Computed values

| compound | space group | method | remark | magnetic moment [μB per atom] |
|---|---|---|---|---|
| hexagonal Mg<sub>4</sub>NiO<sub>5</sub> | P6<sub>3</sub>/mmc, #194 | r2SCAN+U | the magnetic order is undecided | 0.20 |
| tetragonal MgZr<sub>2</sub>N<sub>3</sub> | I4/mmm, #139 | DFT (r2SCAN) | - | 0.00 |
| monoclinic Rb<sub>2</sub>MgGeTe<sub>4</sub> | C2, #5 | r2SCAN+rVV10 | - | 0.00 |
| monoclinic Mg<sub>2</sub>GaO<sub>2</sub>(BO<sub>3</sub>) | C2/c, #15 | DFT (r2SCAN) | - | 0.00 |
| tetragonal W<sub>3</sub>Ge<sub>2</sub> | I4/mmm, #139 | DFT (PBEsol) | - | 0.00 |
| monoclinic Cs<sub>3</sub>SrBiZrTe<sub>3</sub> | P2<sub>1</sub>/c, #14 | DFT (r2SCAN) | - | 0.00 |
| rhombohedral ordered ZrRu<sub>2</sub>Sn<sub>0.5</sub>Ge<sub>0.5</sub> | R-3m, #166 | DFT (r2SCAN) | - | 0.00 |
| RaHg2Po3 | Cmcm | r2SCAN+D4 | - | 0.00 |
| Na3MgAs | P4/nmm | DFT (r2SCAN) | - | 0.00 |
| monoclinic Y<sub>2</sub>TcRuBeB<sub>3</sub> | Pc, #7 | DFT (r2SCAN) | - | 0.00 |
| KTiPtAuSb2 | R3m | DFT (r2SCAN) | - | 0.00 |
| La3TeI7 | P3m1 | optB86b-vdW | - | 0.00 |
| orthorhombic Mo<sub>3</sub>NiB<sub>3</sub> | Cmcm, #63 | DFT (r2SCAN) | - | 0.00 |
| LaPdAs | P63/mmc | DFT (r2SCAN) | - | 0.00 |
| rhombohedral Fe<sub>3</sub>RuO<sub>6</sub> | R3, #146 | DFT (r2SCAN) | - | 0.40 |
| tetragonal CuNOF<sub>4</sub> | I4cm, #108 | r2SCAN+rVV10 | - | 0.00 |
| rhombohedral K<sub>2</sub>NaMoO<sub>3</sub>F<sub>3</sub> | R3, #146 | r2SCAN+rVV10 | - | 0.00 |
| tetragonal Rb<sub>2</sub>TiTe<sub>5</sub> | I4/mcm, #140 | r2SCAN+rVV10 | - | 0.00 |
| Cs2Si2Te2S3 | P213 | r2SCAN+rVV10 | - | 0.00 |
| cubic Sc<sub>5</sub>Cu<sub>12</sub>Al<sub>12</sub> | I-43m, #217 | DFT (PBEsol) | - | 0.00 |
| K2Zn3SnP4 | Cm | hybrid DFT (HSE06) | - | 0.00 |
| monoclinic CsIn<sub>3</sub>Te<sub>4</sub> | C2/c, #15 | HSEsol | - | 0.00 |
| Sr2MnWO6 | P21/c | DFT (r2SCAN) | - | 0.00 |
| monoclinic Gd<sub>2</sub>GeO<sub>5</sub> | P2<sub>1</sub>/c, #14 | DFT (r2SCAN) | the magnetic order is undecided | 0.00 |